First-principles data

## wurtzite MgTe [P63mc], (10-10) surface, 16.0 Å film
WC results
conduction band minimum below the vacuum level: 3.54 eV

## ZrHfSeS3O2, two-dimensional (2D) nanosheet, under -2% of biaxial strain in its plane
DFT-r2SCAN results
remark: doubtful
conduction band minimum below the vacuum level: 4.11 eV

## BiSnSbS4, two-dimensional (2D) nanosheet
DFT (LDA) results
remark: doubtful
conduction band minimum below the vacuum level: 5.48 eV

## GaInBAs3(11-20) surface [P3m1], 7.9 Å film
DFT (LDA) results
conduction band minimum below the vacuum level: 4.28 eV

## platinum disulfide (PtS2) [P-3m1], two-dimensional (2D) nanosheet, 4 layers
r²SCAN+rVV10 results
conduction band minimum below the vacuum level: 4.93 eV

## ordered Zr0.5Ti0.5O2(010) surface [P21/m], 5.8 Å film
DFT-r2SCAN results
conduction band minimum below the vacuum level: 3.31 eV

## arsenic(III) sulfide (As2S3), two-dimensional (2D) nanosheet
DFT-PBE results
conduction band minimum below the vacuum level: 3.74 eV

## CaCl2 [Fm-3m], (110) surface, 11.7 Å film
r²SCAN+D3(BJ) results
conduction band minimum below the vacuum level: 1.46 eV